crystal; system; theory; remark; result
non-crystalline SiO2 carrying 4.1 OH per nm² of surface; "surface O atom (bonded to Si; accepting an H bond from N, accepting an H bond from O; 0.4 Å below the adsorbate-free surface's top heavy atom) beside reacted Zr(NEtMe)4 (turned into C12H34N4Zr (with H2 from the slab, on O)), coverage 0.69 per nm²"; PBEsol ΔSCF on r²SCAN+rVV10 geometries; "its lab check passed, but had no case like this; one small patch, and a learned potential made the glass; the surface is metastable, as it has a lower form; other products may be lower"; "O 1s binding energy (referenced to the vacuum level of the adsorbate-free surface, calibrated to one measured line) 535.55 eV; XPS chemical shift of O 1s from the substrate component -2.61 eV"
reaction Ta(CH3)3Cl* + AlH3Cl* → TaH(CH3)3Cl* + AlH2Cl* on the Al-terminated Al3Ta(110) surface; -; rev-vdW-DF2; this method puts whole depositions too far uphill; ΔE_r (each adsorbed species calculated separately) -0.08 eV
gas-phase reaction e + SiH2FI → SiHFI + H⁺ + 2e; -; ωB97M-V//ωB97X-D3(BJ); not checked against measurements; thermodynamic energy threshold E_thr at 0 K 17.34 eV
amorphous HfO2 with 6.7 OH per nm²; "reaction O-[C3H9Si]* + MoO2Cl2 → O-MoOCl2(O[C3H9Si])* at a full inhibitor layer of (dimethylamino)trimethylsilane (bound by SiMe3(NMe2) + H* → SiC3H9* + C2H7N; 2.5 per nm²), 1.19 nm² cell"; r²SCAN+rVV10; "not checked against measurements; an unconfirmed saddle; one patch of a glass that a learned potential made"; "transition-state energy relative to the separated reactants 0.26 eV; E_TS − E_IS, with the adsorbed state as initial state (IS) 1.46 eV"
an O vacancy in amorphous Ga-Zn oxide (Ga:Zn = 1:1); 162-atom sample no. 6, Fermi level at the conduction band minimum, against ½O2; r2SCAN; "a learned potential made the glass; not checked against measurements"; formation plus migration energy for long-range diffusion, from the lowest-energy site, charge state +2 4.64 eV
selenium-doped P6₃mc GaN with 2.08% substitution on the nitrogen sublattice (9.2×10²⁰ dopant atoms/cm³); periodic array of neutral dopants, at the undoped r2SCAN lattice, no spin-orbit coupling; LAK on r²SCAN geometries; the same calculation in HSE06 missed its lab check; "optical bandgap increase with E_F raised rigidly in the undoped host bands to give the same electron count 1.290 eV; optical effective mass m*_opt from rigidly filling the undoped host's conduction band with as many electrons 0.420 mₑ; ħω_p (unscreened, undoped host in the RBA, equal electron density) 1.73 eV"
otherwise adsorbate-free Si(001)(2×1); "band of the Si-Cl stretch of Cl bonded to Si (mixed with the motion of the slab's own bonds; one mode per cell) at the reacting site before the step Cl* + H* → HCl(g) (at the two atoms of one dimer (Si-Cl and Ge-H)), 2.4 nm² cell"; rev-vdW-DF2; not checked against measurements; I_IR per cell (E ⊥ surface) 22 km/mol
a-InGaZnO4; "O atom (bonded to 2 In and 2 Zn; 3.42 Å from the defect) at an O vacancy (charge 0; the missing O was bonded to 2 In and 1 Ga; nearest metals Ga at 1.7 Å, In at 1.9 Å, In at 2.7 Å, In at 3.5 Å and In at 3.6 Å)"; r2SCAN; "not checked against measurements; a learned potential made the glass; with the core hole its sign may differ"; "initial-state O 1s binding energy relative to the average for oxygen in the defect-free film 0.50 eV; O 1s BE shift (initial state only, same atom, defective minus pristine) 0.10 eV"
dissociation of adsorbed CH3OH into adsorbed CH2OH and H on Ir(111); -; optB88-vdW//rev-vdW-DF2; not checked against measurements; ΔE_r (each adsorbed species calculated separately) -0.16 eV
one Ti atom on substrate-free monolayer 1H-MoSe2 with a Mo-centred vacancy complex that includes all six Se neighbours, three from each face; -; HSE06+rVV10 on r²SCAN+rVV10 geometries; "the same calculation in r2SCAN+rVV10 missed its lab check; the empty opening is metastable"; "adsorption energy at the most stable site, relative to the isolated atom (positive = bound) 6.68 eV; energy relative to an adatom on the pristine sheet at its deepest site -4.82 eV"
clean (100)-oriented MgO surface; "Cl atom (bonded to Hf, and to Mg of the surface; one of 4 alike) of intact adsorbed HfCl4, coverage 0.71 per nm²"; r²SCAN on r²SCAN+rVV10 geometries; a bond of the surface opens; "Bader charge on Cl in the ground state -0.70 e; QTAIM charge of Cl in the presence of the core hole, including the hole's charge 0.03 e; Bader electrons gained by the adsorbate upon core-hole creation (overestimates the charge transfer) 0.14"
Ba-substituted polar orthorhombic HfO2 with Ba on 3.12% of cation sites and 1.56% of the O sites vacant to compensate it; (111) film at 0% biaxial strain, one quasi-random Hf31BaO63 cell, uniform polarization reversal through the tetragonal structure; LDA; "the same calculation in r2SCAN+rVV10 missed its lab check; the tetragonal structure is distorted; real films switch at far lower fields"; "intrinsic E_c from the steepest slope of the path (forward) 19.2 MV/cm; intrinsic coercive field for backward switching, from the steepest slope of the energy path 8.6 MV/cm"
B4 ZnO; Zn-site Li, net spin 1 μB at charge 0 and 0 μB at charge -1; DD-r²SCAN; "this level is far from its measurements; from an extrapolated curve; such barriers missed their lab check, and real ones can be far lower"; "nonradiative electron capture barrier in the Marcus approximation, charge state 0 before capture 0.67 eV; classical hole trapping barrier from configuration-coordinate potential energy curves, defect charge -1 before capture 0.02 eV; Marcus activation energy for hole capture by the defect in charge state -1 0.04 eV"
a-InGaZnO (In:Ga:Zn = 3:1:1); "O atom (bonded to 3 In and 1 Zn; 3.59 Å from the defect) at an O vacancy (charge +2; the missing O was bonded to 2 In and 2 Zn; nearest metals In at 2.0 Å, Zn at 2.3 Å, Zn at 2.3 Å, In at 3.0 Å and Zn at 3.4 Å)"; r2SCAN; "not checked against measurements; a learned potential made the glass; includes a lasting rearrangement of the glass; without the cell's charged background, about 0.2 eV higher per unit of positive charge; with the core hole its sign may differ"; "initial-state O 1s binding energy relative to the average for oxygen in the defect-free film 0.09 eV; O 1s BE shift (initial state only, same atom, defective minus pristine) 0.50 eV"
corundum (Al2O3); Al-site Ag, in its lowest form at each charge; DD-r²SCAN; not checked against measurements; "charge-state -1 relaxation volume, Fermi level pinned to the valence band edge 11.5 Å^3; trace of the relaxation volume tensor for q = -1, E_F at the CBM 3.5 Å^3"
dissociation step *Al(CH3)2Cl → *Al(CH3)Cl + *CH3 on the Al-terminated (001) facet of theta-phase CuAl2; -; r²SCAN+rVV10//rev-vdW-DF2; this method puts whole depositions too far uphill; ΔE_r (each adsorbed species calculated separately) 0.03 eV